Computed values

Task: estimate the rev-vdW-DF2 result for monoclinic Ta3SBr7 (No. 8) (under uniaxial strain of +3% in the [010] direction, other dimensions fixed).
Answer: median ħω of optical transitions 4.361 eV, E(ε) − E(0) 6.689 meV per atom and applied uniaxial stress (σ > 0 for tension) 2.894 GPa

Task: estimate the HSE12s result for hexagonal Mn2Fe3Ge (No. 194).
Answer: net magnetization 3.07 μB/atom